First-principles data

compound & space group & case & theory & remark & result \\
\hline
MoP & P6̄m2 & substitutional potassium impurity at the molybdenum site & DFT-r2SCAN & - & K Bader charge 0.55 e; μ(K) 0 μ_B; defect relaxation volume 14.7 Å³; shortest K-P interatomic distance 2.63 Å; shortest K-Mo interatomic distance 3.20 Å \\
K atom inserted into amorphous Ta₃N₅ & - & charge +1, mean over cells & DFT-r2SCAN & a learned potential made the glass & QTAIM charge of K at the transition state of migration 0.72 e; transition-state total magnetic moment for migration 0.0 μ_B; NN distance of K (migration transition state, TS) 2.25 Å; elastic strain energy of the glass network at the migration transition state 3.59 eV \\
an extra K atom in amorphous W36Si14N50 & - & relaxed from the largest voids, mean over sites & DFT-r2SCAN & a learned potential made the glass & net Bader charge on K at the saddle point of the lowest-barrier jump 0.70 e; Bader volume of K at the saddle point of the lowest-barrier hop 14.8 Å³; atomic magnetic moment of K at the saddle of the minimum-barrier hop 0 μ_B; distance from K to its nearest atom at the easiest hop's saddle 2.34 Å \\